Computed values

| Compound | Symmetry | Case | Functional | Remark | Result |
|---|---|---|---|---|---|
| orthorhombic TaW (100) surface | Cmmm | 11.2 Å slab | PBE | - | work function φ 3.99 eV |
| tetragonal MgH2 (100) surface | - | 13.5 Å slab | PBE | - | calculated smallest direct gap 3.670 eV |
| monoclinic Al6As5P (010) surface | Cm | 18.1 Å slab | HSE06@PBE | - | calculated smallest direct gap 2.220 eV |
| cubic Ge7C | P-43m | - | PET-OMat-S (machine-learned potential) | - | polycrystalline longitudinal sound velocity 4.896 km/s; transverse wave speed c_T in a polycrystalline solid 2.827 km/s; Debye temperature (elastic) 341.4 K |
| GaAlO3 | R3c | (11-20) surface, 7.4 Å film | HSE06@PBE | - | electron affinity (EA) 4.59 eV |
| cubic Ge5C3 | P-43m | - | SCAN | - | V/N 14.4 Å³ per atom |
| monoclinic BiSbSeTe2 (010) surface | Cm | 8.5 Å slab | TPSS | doubtful: it includes the strain energy of another functional's geometry | surface formation energy 0.31 J m-2 |
| MnZnS2 | P4/mmm | (110) surface, 4.9 Å film | LDA | - | work function φ 4.71 eV |
| rhombohedral ordered SnS1.25Te0.75 | R3m | - | r2SCAN | - | V/N 27.9 Å³ per atom |
| MgZn2Te3 | P3m1 | (11-20) surface, 4.4 Å film | SevenNet-0 (machine-learned potential) | - | surface formation energy 0.17 J m-2 |
| trigonal Nb2TiMoN4 | P-3m1 | Ti-site W (W_Ti), sublattice concentration 1/4 | PBE | - | substitution energy E_sub 2.01 eV |
| tetragonal ordered Ga0.2Al0.8P | I-4m2 | - | BLYP+D3 | - | calculated smallest direct gap 1.881 eV |